Computed values

CuAu-ordered InGaSb2 (P-4m2) by DFT-r2SCAN => energy relative to the composition-weighted average of InSb and GaSb in their F$\bar{4}$3m forms 18.91 meV/atom